ScSbSeTe$_2$ in R3m by LDA → ΔH$_f$ -0.80 eV per atom
ZrSnBa$_2$O$_6$ in P4/mmm by GGA-PBE → ΔH$_f$ -2.69 eV per atom
ZrHfPb$_2$O$_6$ in P4/mmm by LDA → ΔH$_f$ -2.86 eV per atom
LiAsWO$_6$ in Imma by GGA-PBEsol → ΔH$_f$ -1.78 eV per atom
Bi$_4$CdZnSe$_8$ in C2 by PET-MAD-S 1.6 (machine-learned potential) → ΔH$_f$ -0.36 eV per atom
SiGe7 in P-43m by revTPSS → ΔH$_f$ 0.00 eV per atom
NiCoGe in P3m1 by GGA-PBEsol → ΔH$_f$ -0.26 eV per atom
Nb$_2$VCN$_2$ in P3m1 by SCAN (remark: doubtful: it includes the strain energy of another functional's geometry) → ΔH$_f$ -0.96 eV per atom
LuYP$_4$C$_4$ in P4/m by PET-MAD-S 1.6 (machine-learned potential) → ΔH$_f$ 0.23 eV per atom
orthorhombic perovskite ScLaO$_3$ by rev-vdW-DF2 → ΔH$_f$ -3.79 eV per atom
NbTaLi$_2$O$_6$ in R3 by RPBE (remark: doubtful: it includes the strain energy of another functional's geometry) → ΔH$_f$ -2.49 eV per atom
ilmenite-type SnZnO$_3$ by GGA-PBE (remark: doubtful: it includes the strain energy of another functional's geometry) → ΔH$_f$ -1.49 eV per atom